ordered SnS0.25Se0.75 in Cc was studied in r2SCAN+rVV10 (remark: doubtful: the k-mesh, or the interpolation on it, may be too coarse), where its energy relative to the Pm order equals -0.261 meV/atom.
Within PET-OMAD-S (machine-learned potential), GaAlN2 in P3m1 is found to have an energy relative to the Pm order of 1.488 meV/atom.